Simulation summary

PBE+D3(BJ) run on HfNbS4 in P-3m1, #164, neutral vacancy on the Hf sublattice, 24-atom supercell, referenced to the pure elements finished: formation energy E_f = 8.51 eV
r2SCAN run on NbW in Cmmm, neutral O interstitial, 32-atom cell, W-rich (remark: doubtful: it includes the strain energy of another functional's geometry) finished: formation energy E_f = -2.03 eV
PBEsol run on GeSi in P1, #1, neutral H in an interstitial position, 36-atom simulation cell, Ge-rich chemical potentials (remark: doubtful) finished: formation energy E_f = 0.98 eV
SevenNet-0 (machine-learned potential) run on shandite-type In2Ni3S2, neutral vacancy on the In sublattice (6-fold site), 28-atom supercell, referenced to the pure elements finished: formation energy E_f = 1.20 eV
PBE run on hafnium titanate in P-421m, #113, neutral F in an interstitial position, 24-atom supercell, referenced to the pure elements finished: formation energy E_f = -0.03 eV
r²SCAN+D4 run on AuLiZn2 in Fm-3m, neutral Au-on-Zn antisite, 32-atom cell, from the pure elements (remark: doubtful: it includes the strain energy of another functional's geometry) finished: formation energy E_f = 0.05 eV
MACE-MPA-0 (machine-learned potential) run on O8ScTa2Y in P2, #3, neutral vacancy on the O sublattice (next to 1 Ta), 24-atom supercell, referenced to the pure elements finished: formation energy E_f = 6.43 eV
PBE run on Li3Mg2 in P-1, #2, neutral vacancy on the Li sublattice (next to 10 Li and 4 Mg), 35-atom simulation cell, Li-rich chemical potentials finished: formation energy E_f = 0.69 eV
PBE run on hexagonal close-packed zinc metal, neutral interstitial Zn, 36-atom supercell, referenced to the pure elements (remark: doubtful: the k-mesh, or the interpolation on it, may be too coarse) finished: formation energy E_f = 1.56 eV
r2SCAN run on AlC4SiTi6 in P-6m2, #187, neutral vacancy on the C sublattice (site 2 of 2), 48-atom supercell, referenced to the pure elements finished: formation energy E_f = 2.65 eV
SevenNet-0 (machine-learned potential) run on Sr2AsH in P4/mmm, neutral Sr vacancy, 32-atom cell, from the pure elements finished: formation energy E_f = 1.87 eV
PBE run on NNbTa in P4/nmm, #129, neutral interstitial N, 24-atom supercell, referenced to the pure elements finished: formation energy E_f = -2.01 eV